Crystal, Space group, Theory, Result
Ti6Ge2Sb, No. 189, r²SCAN, per-atom electron population of the occupied Sb(5s) states 1.5; occupied Sb 5s band centre relative to E_F -10.75 eV; per-atom electron population of the occupied Sb(5p) states 3.7; occupied Sb 5p band centre relative to E_F -4.06 eV
K2ZnSi2O6, No. 20, r²SCAN, per-atom electron population of the occupied K(3p) states 6.0; centre of gravity of the occupied K 3p states with respect to the top of the valence band -11.60 eV; per-atom electron population of the occupied Zn(3d) states 9.9; centre of gravity of the occupied Zn 3d states with respect to the top of the valence band -3.63 eV; per-atom electron population of the occupied Si(3p) states 0.9; centre of gravity of the occupied Si 3p states with respect to the top of the valence band -4.21 eV